DFT results

Q: What does r2SCAN+rVV10 shifted to the HSE06 gap give for Cs4CuSb2Cl12 layered double perovskite?
A: The computed energy difference ΔE (absorption onset minus band gap) is 0.06 eV, the optical absorption edge at 10 μm⁻¹ (direct transitions only) is 1.53 eV, the direct optical absorption coefficient α at λ = 589 nm is 16 per μm and the ideal solar cell efficiency η (thickness L = 0.5 μm, direct absorption) is 29.9 %.

Task: estimate the r2SCAN result for Mg7In6 [R-3m].
Answer: reflectance at 450 nm 88 %, reflectance at 550 nm 88 %, reflectance at 633 nm 88 % and reflectance at 650 nm 88 %

Task: estimate the r2SCAN + spin-orbit coupling result for tetragonal TiNF [P4/nmm, No. 129].
Answer: spin splitting of the valence band 0.00 meV, spin-splitting parameter α of the valence band 0.00 eV Å, spin splitting of the conduction band 0.00 meV and spin-splitting coefficient α_CB 0.00 eV Å

Q: What does r2SCAN give for orthorhombic PrRe4Si2 [Cmmm, No. 65]?
A: The E_f is -0.46 eV/atom.

Q: What does r2SCAN give for hexagonal Ti4CuSnC2 [P-6m2, No. 187]?
A: The ρλ along the worst axis is 26.4 ×10⁻¹⁶ Ω m² and the spin polarization P of the electric current is 2 %.

Task: estimate the r2SCAN result for tetragonal TbSF [P4/nmm, No. 129].
Answer: effective mass of electrons in the (001) plane 0.30 m₀ and effective mass of electrons along the crystallographic c axis 0.92 m₀

Task: estimate the r2SCAN result for tetragonal Hf3Ni12Sn [P4/mmm, No. 123].
Answer: volume per atom 12.6 Å^3/atom

Q: What does r2SCAN give for trigonal Ba6RhPtAg [P-31c, No. 163]?
A: The electric field gradient V_zz at Ag is -0.74 ×10²¹ V/m² and the EFG asymmetry parameter η at the Ag site is 0.00.